With SevenNet-l3i5 (machine-learned potential), we obtain for HfV2W3 in Cmmm a Hill-averaged shear modulus G_H of 46.61 GPa and a Hill-averaged Young's modulus of 130.8 GPa.

With PBEsol, we obtain for PbAl2ZrO6 in R32 a hole effective mass (harmonic mean over directions) of 1.229 m_0.